DFT results

| Formula | Symmetry | System | Functional | Calculated energy gap [eV] |
|---|---|---|---|---|
| Zr3Pt2NiGe3 | P3m1 | on the lattice of Ti3Pt2NiGe3 | HSE | 1.30 |
| Cd₂SeTe | P4/nmm, No. 129 | - | HSE12 | 0.00 |
| Sb₂STe₂ | Cm, No. 8 | - | PBE0@PBE | 1.30 |
| MgB₂Se₄ | I4/m, No. 87 | - | r²SCAN | 1.61 |